DFT results

[r2SCAN meta-GGA] (110) B2 GaRh surface: electron work function = 4.9 eV
[r2SCAN+rVV10] (201) fct CoPt surface: electron work function = 4.9 eV
[r2SCAN meta-GGA] (011) D0a Cu3Ti surface: electron work function = 4.7 eV
[r2SCAN meta-GGA] (201) CuGdSb2 surface in #129: electron work function = 4.3 eV
[r2SCAN meta-GGA] Ca3Au4 in R-3, (11-20) surface: electron work function = 3.4 eV
[DFT (PBEsol)] (110) CuNb5 surface in #123: electron work function = 4.6 eV
[r2SCAN meta-GGA] (100) BNiTa4 surface in #125, no spin: electron work function = 4.1 eV
[r2SCAN meta-GGA] (114) Bi2CaZn surface in #139: electron work function = 4.0 eV
[r2SCAN meta-GGA] (061) GeHoSi surface in #63: electron work function = 4.4 eV
[r2SCAN meta-GGA] (100) RuTmZn surface in #62: electron work function = 3.3 eV
[r2SCAN meta-GGA] MnFeGa2 in P4/mmm, (111) surface: electron work function = 4.6 eV
[r2SCAN meta-GGA] (103) C2SiV5 surface in #71: electron work function = 4.9 eV
[r2SCAN meta-GGA] (001) Au6Cu5 surface in #139: electron work function = 4.9 eV
[r2SCAN meta-GGA] (01-11) CuPtSn2 surface in #164: electron work function = 4.4 eV
[r2SCAN meta-GGA] Fe4Ni3 in P-1, (013) surface: electron work function = 4.9 eV
[r2SCAN+rVV10] (10-12) As2Er3Te surface in #164: electron work function = 3.1 eV
[DFT-LDA] (100) OsSi surface in #221: electron work function = 4.7 eV
[r2SCAN+rVV10] (0001) I2La2Sb surface in #166: electron work function = 3.9 eV
[r2SCAN+rVV10] (10-10) Ga3RuZr2 surface in #194: electron work function = 3.7 eV
[r2SCAN meta-GGA] (010) Ag2In3Sr3 surface in #63: electron work function = 2.4 eV
[r2SCAN meta-GGA] (20-23) anti-NiAs-type NNb surface: electron work function = 3.5 eV; vs observed: NNb (phase not stated): work function = 3.92 eV
[r2SCAN meta-GGA] (01-15) AgSc4Zn3 surface in #166: electron work function = 3.6 eV
[r2SCAN meta-GGA] (211) Ga2NV3 surface in #213: electron work function = 3.9 eV
[r2SCAN meta-GGA] (411) Fe4Pt5 surface in #139: electron work function = 4.8 eV